(110) Ti3MoCo2 surface (Fmm2), film thickness 4.3 Å / DFT (PBE) / E_vac − E_F 3.57 eV